Simulation summary

PdReN2 (P-6m2) was studied in r2SCAN, where its bulk modulus equals 291 GPa.
Within r2SCAN, tetragonal Ca1 O16 Pb3 W4 (P-4) is found to have a bulk modulus of 77 GPa.
tetragonal Ba4 Nb12 O22 Rb1 Ta1 (I4mm) was studied in r2SCAN, where its bulk modulus equals 160 GPa.
trigonal Cs2 Li1 Se6 Y3 (P321) was studied in r2SCAN+rVV10, where its bulk modulus equals 27 GPa.
tetragonal Ni1 O6 W1 Zn1 (P42nm) was studied in r2SCAN+U, where its bulk modulus equals 213 GPa.
cubic Ca1 Pb1 S2 (Fd-3m) was studied in r2SCAN+rVV10, where its bulk modulus equals 62 GPa.
Within r2SCAN, CdZrO3 (R-3) is found to have a bulk modulus of 153 GPa.
Within r2SCAN+rVV10, FeTaSb7(BF4)7F36 (Pm) is found to have a bulk modulus of 17 GPa.
Rb3SrIO6 (R-3c) was studied in r2SCAN, where its bulk modulus equals 40 GPa.
tetragonal Cs1 Sc1 Te2 (I4/mcm) was studied in r2SCAN, where its bulk modulus equals 16 GPa.
Within PBEsol, cubic Mo1 V1 (Pm-3m) is found to have a bulk modulus of 246 GPa.
Within r2SCAN, triclinic Gd1 O28 Sn2 Ta1 V8 (P-1) is found to have a bulk modulus of 18 GPa.
Within r2SCAN+rVV10, trigonal C6 Fe1 N6 Sn2 (P-3) is found to have a bulk modulus of 23 GPa.
Within r2SCAN, orthorhombic Ge1 Nb2 (Pnma) is found to have a bulk modulus of 188 GPa.
Within r2SCAN, monoclinic Ca1 O5 Si1 Tc1 (C2/c) is found to have a bulk modulus of 133 GPa.
triclinic Cr8 O21 (P-1) was studied in r2SCAN+U, where its bulk modulus equals 29 GPa.